First-principles data

Cd4SSeTe2 (Pm), -1.2% biaxial strain in the (001) plane; PET-OMAD-S (machine-learned potential); E(ε) − E(0) 1.788 meV per atom; mean biaxial stress (tension positive) -0.780 GPa
Ag2PdO2 (Immm, orthorhombic), +2.25% shear strain between [010] and [001]; AM05; E(ε) − E(0) -0.095 meV per atom; shear stress σ_s -0.094 GPa
ordered Hf0.25Zr0.25Ti0.5O2 (Pm, monoclinic), +1.5% uniaxial strain along [010]; DFT-PBEsol; E(ε) − E(0) 1.125 meV per atom; uniaxial tensile stress (negative in compression) 2.601 GPa
MgSnCSe (R3m, rhombohedral), -2.4% uniaxial strain along [11-20], other dimensions held; DFT-PBEsol; E(ε) − E(0) 3.746 meV per atom; uniaxial tensile stress (negative in compression) -2.303 GPa
Sn4S7Se (Cm), +2% uniaxial strain along [001], other dimensions held; PBE+D3(BJ); E(ε) − E(0) 3.265 meV per atom; uniaxial tensile stress (negative in compression) 2.309 GPa
GeSi2O6 (C222), -2% uniaxial strain along [001]; DFT (LDA); E(ε) − E(0) 1.391 meV per atom; uniaxial tensile stress (negative in compression) -1.444 GPa
ordered Cd0.5Hg0.5S0.5Se0.5 (Pmm2, orthorhombic), +3.6% biaxial strain in the (001) plane; PET-OMat-S (machine-learned potential); E(ε) − E(0) 8.705 meV per atom; mean biaxial stress (tension positive) 1.359 GPa
wurtzite InP (P63mc, hexagonal), +3% uniaxial strain along [0001]; GFN1-xTB (tight binding); E(ε) − E(0) 7.485 meV per atom; uniaxial tensile stress (negative in compression) 3.017 GPa
CuO2 (Fd-3m, cubic), -1% biaxial strain in the (001) plane; SevenNet-l3i5 (machine-learned potential); E(ε) − E(0) 0.334 meV per atom; mean biaxial stress (tension positive) -0.454 GPa
Ge2SiN4 (P21/m, monoclinic), -1% uniaxial strain along [100]; DFT-PBEsol; E(ε) − E(0) 0.918 meV per atom; uniaxial tensile stress (negative in compression) -2.187 GPa
ordered Ga0.75Al0.25P (Amm2, orthorhombic), +1.5% biaxial strain in the (001) plane, other dimensions held; PET-OMat-S (machine-learned potential); E(ε) − E(0) 4.996 meV per atom; mean biaxial stress (tension positive) 2.480 GPa
Pb2TeSeO6 (Pm, monoclinic), -3% uniaxial strain along [010]; SevenNet-l3i5 (machine-learned potential); E(ε) − E(0) 2.279 meV per atom; uniaxial tensile stress (negative in compression) -1.409 GPa
Sc3In3GaN7 (R3m, rhombohedral), +2.25% biaxial strain in the (0001) plane, other dimensions held; PET-OMAD-S (machine-learned potential); E(ε) − E(0) 16.44 meV per atom; mean biaxial stress (tension positive) 9.614 GPa
ZrNbN2 (P4/mmm, tetragonal), -3.6% biaxial strain in the (110) plane, other dimensions held; SevenNet-l3i5 (machine-learned potential); E(ε) − E(0) 68.62 meV per atom; mean biaxial stress (tension positive) -29.48 GPa
zinc-blende CdSe, +0.75% shear strain between [001] and [110]; PET-OMat-S (machine-learned potential); E(ε) − E(0) 0.107 meV per atom; shear stress σ_s 0.157 GPa
LaMn2Ge2 (I4/mmm, tetragonal), +1.12% shear strain between [001] and [100]; PET-OMat-S (machine-learned potential); E(ε) − E(0) 0.548 meV per atom; shear stress σ_s 0.837 GPa
HfPtS4 (P2/m, monoclinic), -1% biaxial strain in the (100) plane; PBE+D3(BJ); E(ε) − E(0) 2.004 meV per atom; mean biaxial stress (tension positive) -1.511 GPa
ordered GaP0.4As0.4Sb0.2 (R3m, rhombohedral), -1.6% biaxial strain in the (10-10) plane; DFT-PBE; E(ε) − E(0) 4.992 meV per atom; mean biaxial stress (tension positive) -2.136 GPa
WTe2, 2D form, +1% biaxial strain in its plane; DFT-PBE; E(ε) − E(0) 2.889 meV per atom; avg. in-plane σ_2D (tension > 0) 1.191 N/m
Hf3VSe8, 2D form, +0.8% biaxial strain in its plane; PET-OMAD-S (machine-learned potential); E(ε) − E(0) 1.035 meV per atom; avg. in-plane σ_2D (tension > 0) 0.548 N/m
MnFe2Co (C2/m, monoclinic), -3.6% uniaxial strain along [100]; SevenNet-0 (machine-learned potential) (remark: doubtful: it relaxed to a cell whose proportions differ from the given one's by over 8%); E(ε) − E(0) 11.95 meV per atom; uniaxial tensile stress (negative in compression) -9.509 GPa
GeCSi10 (Cm, monoclinic), +2.25% shear strain between [010] and [001]; DFT-PBE; E(ε) − E(0) 1.511 meV per atom; shear stress σ_s 1.137 GPa
AuCu5Sn4Bi2 (Cm, monoclinic), -2.25% biaxial strain in the (001) plane; DFT-PBEsol (remark: doubtful); E(ε) − E(0) 10.42 meV per atom
14H-SiC (P3m1, trigonal), +0.8% uniaxial strain along [11-20]; DFT-PBEsol; E(ε) − E(0) 0.925 meV per atom; uniaxial tensile stress (negative in compression) 3.626 GPa